Simulation summary

When the carbon interstitial (C_{i}) in β-silicon nitride (net spin 1 μB at charge +1 and 2 μB at charge 0, in a metastable form at charge +1) is calculated with DD-r2SCAN (remark: such values missed their lab check), the vertical emission energy for radiative electron capture at charge state +1 is 2.65 eV and the vertical absorption energy for exciting a valence band electron to the defect at charge +1 is 4.30 eV.
When a defect pair of nitrogen on the oxygen site and lithium on the gallium site (N_{O}–Li_{Ga}) in β-gallium oxide in No. 12 (in its lowest form at each charge) is calculated with HSE06 (remark: the supercell may bias an open shell's anisotropy; not checked against measurements), the minimum principal component of the elastic dipole tensor, charge state +1, Fermi level at the valence band maximum (positive for expansion) is 4.6 eV, the P_2 (principal elastic dipole components ordered P_1 ≤ P_2 ≤ P_3, positive = expansive), q = +1, E_F = E_VBM is 7.8 eV and the highest principal component of the elastic dipole tensor, P_max (charge state +1, Fermi level at the valence band maximum, positive for expansion of the host) is 9.2 eV.
We ran ωB97M-V//ωB97X-D3(BJ) (ωB97X-V for some structures) on the reactant complex of the gas-phase oxidative addition Ru(C6H6) + HI → RuH(C6H6)I (triplet) (remark: not checked against measurements) and found that its enthalpy at 298 K with respect to the infinitely separated reactants is -70.6 kJ/mol.
We ran HSE06 on r2SCAN geometries on an O atom (neighbours Zn at 2.03 Å (which has 4 O), In at 2.15 Å (5 O), In at 2.21 Å (5 O), In at 2.28 Å (6 O); 2.7 Å from the defect) at an O vacancy (charge 0; the missing O was bonded to 1 In and 3 Zn; nearest metals Zn at 1.7 Å, Zn at 1.8 Å, Zn at 2.1 Å, In at 2.2 Å and Zn at 2.9 Å) in indium zinc oxide (amorphous, 1 In per 5 Zn) (remark: such values missed their lab check; a learned potential made the glass; it may ionize in a larger cell) and found that its ¹⁷O QCC (C_Q) is -1.33 MHz and its electric-field-gradient (EFG) asymmetry η is 0.81.
We ran r2SCAN on h-BN-like GaN with 8.33% Sc substitution on the cation sublattice, layers constrained to be planar (clamped to the wurtzite phase's (0001) plane at 0% biaxial strain, one quasi-random Ga44Sc4N48 cell) (remark: not checked against measurements) and found that its lattice parameter a is 3.212 Å and its c-axis lattice constant is 5.085 Å.
We ran B2GP-PLYP-D3(BJ)//ωB97X-D3(BJ) on the gas-phase dissociation LaMe3 → LaMe2 + CH3 (remark: not checked against measurements) and found that its bond dissociation energy at 0 K is 2.64 eV.
We ran transition-state theory on optB88-vdW//r2SCAN+rVV10 on the reaction TiCl4 → TiCl3* + Cl* at a full inhibitor layer of acetylacetone (enol) (bound by Hacac → C5H7O2* + ½ H2; 2.5 per nm²), less one molecule per cell, on Ru(0001) (clean surface) (1.57 nm² cell, gas at 10 Pa) (remark: not checked against measurements; from a constrained structure, not a true saddle; other bonds change too; with estimated vibrations) and found that its log10(k_rev/s⁻¹) at 250 °C is 12.5 and its log10 of the reaction probability per impingement at T = 250 °C is -0.3.
When pyridine adsorbed on bare wurtzite ZnO(10-10) (coverage 0.75 per nm², intact) is calculated with r2SCAN+rVV10, the minimum N-Zn distance between adsorbate N and surface Zn is 2.04 Å.
We ran ωB97M-V/C-PCM//B3LYP-D4 on the aqueous cleavage of the Si-N bond of Si(NH2)-NH at a corner of the cage Si4(NH)6, whose other corners bear H (a cluster model of silicon nitride) by water (3 further explicit waters, in pure water, associative path) (remark: this method missed its lab check) and found that its complexation free energy at 25 °C (reactant complex minus separated reactants) is 20.7 kJ/mol, its free energy of TS1 (Si–O formation with H transfer) relative to the isolated reactants at 25 °C is 86.9 kJ/mol, its ΔG_IM relative to the sum of the isolated reactants (adduct intermediate, T = 25 °C) is 50.2 kJ/mol, its Gibbs free energy of TS2 (Si–N bond cleavage) relative to the separated reactants at 25 °C is 55.4 kJ/mol and its free energy of the product complex with respect to the isolated reactants at 25 °C is -84.9 kJ/mol.
We ran harmonic transition-state theory on RPBE//rev-vdW-DF2 on the reaction Ru(acac)3* → Ru(CH3C(O)CC(CH3)O)(acac)2* + H* on Ru/Si-terminated CsCl-type RuSi(110) (acac: acetylacetonate) (remark: the barrier may be too low, as DFT didn't follow the whole path) and found that its lg(k_rev/s⁻¹) at 300 °C, site-normalised, unit coverages is -3.5 and its log10 of the probability of reaction per surface impingement from the gas at 300 °C is -34.3.
We ran ωB97M-V//ωB97X-D3(BJ) on gaseous ReO2Br (name: bromodioxorhenium) and found that its ground state multiplicity M is 1.
We ran HISS on an O vacancy near the interface of amorphous HfO2 on amorphous InGa3Zn2O8 (1.4 Å into the amorphous InGa3Zn2O8 from interface 1) (remark: one site in one model; the glass itself may hold the carrier; includes a wider rearrangement of the stack; a lower structure may be missing; the same calculation in HSE06 missed its lab check) and found that its (+2/0) charge transition level above the a-InGa3Zn2O8 VBM is 3.67 eV.
When the reaction 4/3 AlH3(N(CH3)3)(g) + 2 MoOCl3(g) → Mo(s) + MoO2Cl2(g) + 4/3 AlCl3(g) + 4/3 N(CH3)3(g) + 2 H2(g) is calculated with CCSD(T) with measured sublimation enthalpies, the ΔH_r at 298 K is -4.76 eV.
When an O atom (neighbours Ga at 1.86 Å (which has 4 O), Ga at 1.88 Å (4 O), Ga at 1.92 Å (3 O); 3.09 Å from the defect) at an O vacancy (charge +1; the missing O was bonded to 2 Ga and 1 Zn; nearest metals Ga at 1.8 Å, Zn at 2.2 Å, Ga at 2.9 Å, Zn at 2.9 Å and Ga at 3.2 Å) in gallium zinc oxide (amorphous, 1 Ga per 1 Zn) is calculated with LAK on r2SCAN geometries (remark: not checked against measurements; a learned potential made the glass; this form is never the stable one in HSE06), the contact hyperfine parameter for O-17 is -52.4 MHz, the ¹⁷O hyperfine tensor eigenvalue closest to zero is -45.1 MHz, the ¹⁷O hyperfine tensor eigenvalue of second-largest magnitude is -45.4 MHz and the ¹⁷O hyperfine tensor eigenvalue of greatest magnitude is -66.8 MHz.
We ran CCSD(T)//ωB97X-D3(BJ) on the gas-phase dissociative ionization e⁻ + InMe2(GeH3) → InMe(GeH3)⁺ + CH3 + 2 e⁻ (remark: not checked against measurements) and found that its thermodynamic energy threshold E_thr at 0 K is 8.61 eV.
When the reaction Al* + 3 HCl(g) + NH3(g) → Al vacancy holding 3 H + AlCl3(NH3)(g) at a top Al atom (originally bonded to 3 O) on bare α-Al2O3(0001) (1.37 nm² cell) is calculated with ωB97M-V//r2SCAN+rVV10 (remark: not checked against measurements), the ΔE_rxn per atom removed (overall reaction) is -2.91 eV.
We ran r2SCAN+rVV10//rev-vdW-DF2 on the surface reaction H2* + Br* → HBr* + H* on the Si-terminated TaSi2(10-12) surface (remark: the same calculation in rev-vdW-DF2 missed its lab check; a lower path, on which other bonds change too, may exist) and found that its reaction barrier referenced to the separately adsorbed reactants is 1.27 eV.
We ran ωB97M-V//ωB97X-D3(BJ) on the gas-phase ion-pair formation e⁻ + GaH2(NH3) → GaH2⁻ + NH3⁺ + e⁻ (remark: not checked against measurements) and found that its thermodynamic energy threshold E_thr at 0 K is 9.60 eV.
We ran r2SCAN on an In atom (bonded to 6 O; 3.84 Å from the defect) at an O vacancy (charge +2; the missing O was bonded to 3 In and 1 Zn; nearest metals Zn at 2.3 Å, In at 2.3 Å, In at 2.4 Å, In at 2.7 Å and Zn at 3.1 Å) in amorphous In-Ga-Zn oxide (In:Ga:Zn = 10:1:1) (remark: not checked against measurements; a learned potential made the glass; without the cell's charged background, about 0.2 eV higher per unit of positive charge; with the core hole its sign may differ) and found that its initial-state indium 1s core-electron binding energy minus its mean value in the film without defects is 0.28 eV and its initial-state chemical shift of the In 1s XPS binding energy from the same atom's defect-free value is 0.33 eV.
When potassium on the indium site (K_{In}) in indium gallium zinc oxide (ZnInGaO4) in No. 160 is calculated with HSE06 (remark: a further charge may be stable), the highest stable defect charge state is 0.00 e and the q_min (lowest stable charge state) is -2 e.
We ran LDA on Ga-doped CaTiO3 perovskite with 1 Ga on Ti sites and 1 interstitial hydrogen per 8 f.u. (lowest arrangement found, stress-free, space group P1, pseudocubic axes a ≤ b ≤ c) (remark: not checked against measurements; includes local shifts around the defects) and found that its mean Ti polar displacement along the a axis is 0.015 Å, its mean polar off-centring of titanium along the b axis is 0.019 Å and its average c-axis polar displacement of titanium atoms is 0.033 Å.
We ran r2SCAN ΔSCF on r2SCAN+rVV10 geometries on a Ta atom (in C10H31N5Ta; bonded to 5 N, and to O of the surface) of reacted Ta(NMe2)5 (turned into C10H31N5Ta (with H from the slab, on O)) on amorphous SiO2 with 4.1 OH per nm² (coverage 0.69 per nm²) (remark: not checked against measurements; one small patch, and a learned potential made the glass; the surface is metastable, as it has a lower form; other products may be lower; less sure for a transition metal in a compound) and found that its core-level Ta 4f7/2 binding-energy shift (relative to Ta bonded to 5 N in gaseous Ta(NMe2)5) is 0.60 eV, its initial-state part of the Ta 4f7/2 shift (relative to Ta bonded to 5 N in gaseous Ta(NMe2)5) is 1.16 eV and its final-state (screening) part of the Ta 4f7/2 shift (relative to Ta bonded to 5 N in gaseous Ta(NMe2)5) is -0.56 eV.
When the nitrogen interstitial (N_{i}) in Al2Y in No. 227 is calculated with PBEsol + defect scattering theory (remark: not checked against measurements), the specific residual resistivity (dilute limit) is 31.0 μΩ cm per at.%.
When a neutral Mo vacancy in Mo2C in Pbcn is calculated with optB86b-vdW on r2SCAN geometries (remark: not checked against measurements), the E_f (bulk Mo reference) is 2.77 eV.
When the reaction 1/2 TiSi2(s) + SiH2I2(g) → 2 Si(s) + 1/2 TiI4(g) + H2(g) is calculated with rev-vdW-DF2 (remark: this method missed its lab check, putting depositions too far uphill), the reaction energy (electronic) is -0.34 eV, the Gibbs reaction energy at 200 °C, all gases at 1 bar each is -0.53 eV, the Gibbs reaction energy at 300 °C, all gases at 1 bar each is -0.57 eV and the Gibbs reaction energy at 400 °C, all gases at 1 bar each is -0.60 eV.
We ran PBE0-D3(BJ)//ωB97X-D3(BJ) on the gas-phase dissociative electron attachment e⁻ + CHCl=CHCl → CHClCCl + H⁻ (parent molecule: (Z)-1,2-dichloroethylene) (remark: not checked against measurements) and found that its thermodynamic energy threshold E_thr at 0 K is 3.91 eV.
When wurtzite Al0.67Sc0.33N with Ga on 33.3% of the cation sites (stress-free, one quasi-random Sc16Al16Ga16N48 cell, single domain) is calculated with HSE06 (remark: the same calculation in r2SCAN+rVV10 missed its lab check), the piezoelectric coefficient d33 is 15.4 pm/V, the piezoelectric coefficient d31 is -5.8 pm/V, the piezoelectric coefficient d15 is -2.7 pm/V and the effective thin-film piezoelectric constant d33,f, clamped in plane, along c is 8.93 pm/V.
When IrCp(CO)2 adsorbed on Si-terminated IrSi(011) (axes b < a < c) is calculated with detailed balance with unit sticking on rev-vdW-DF2 (remark: this method missed its lab check on binding energies), the log10 k_des(200 °C) in s⁻¹ is -4.3, the log10 k_des(300 °C) in s⁻¹ is -0.3 and the log10 k_des(400 °C) in s⁻¹ is 2.6.
When the aqueous-phase equilibrium with reactants [Cu(H2O)4]⁺ + NH3 and products [Cu(NH3)(H2O)2]⁺ + 2 H2O is calculated with PBE0-D3(BJ)/SMD//B3LYP-D4 with 12 explicit outer waters (remark: the same calculation in ωB97M-V/SMD missed its lab check; the method's mean absolute error on like measurements is 2.2 log units), the log10 K_assoc at T = 25 °C is 6.5.
We ran CCSD(T)//ωB97X-D3(BJ) on the gas-phase dissociative electron attachment e⁻ + ZnMe(OH) → Zn(OH) + CH3⁻ (remark: not checked against measurements) and found that its thermodynamic energy threshold E_thr at 0 K is 3.28 eV.
We ran r2SCAN+rVV10 on perovskite SrTiO3 ((110) film at -0.5% biaxial strain, space group Cm) (remark: not checked against measurements; its symmetry isn't settled) and found that its strain energy referenced to the fully relaxed, stress-free cell is 2.4 meV per formula unit and its mean of the two in-plane principal stresses (tension taken as positive) is -1.5 GPa.
When wurtzite ZnO alloyed with Be at 25% of the cation sites (stress-free, one quasi-random Zn36Be12O48 cell, single domain) is calculated with PBEsol (remark: the same calculation in r2SCAN+rVV10 missed its lab check), the piezoelectric coefficient d31 is -4.0 pm/V and the piezoelectric coefficient d15 is -8.5 pm/V.